the gas-phase dissociative electron attachment e⁻ + NbCl4(SMe) → NbCl4⁻ + SMe by ωB97M-V//ωB97X-D3(BJ) (remark: not checked against measurements; far from the other functionals) -> thermochemical threshold energy at 0 K -0.81 eV
Hf₀.₅Zr₀.₅O₂ in space group Pca2₁ (No. 29), biaxially strained (-3%) (101) film, one Hf₁₆Zr₁₆O₆₄ special quasi-random supercell, monodomain state, direction 1 the long axis and direction 3 the polar axis, with P measured from fluorite by r²SCAN+rVV10 (remark: not checked against measurements) -> elastic constant C44 101 GPa, elastic constant C55 105 GPa, elastic constant C66 152 GPa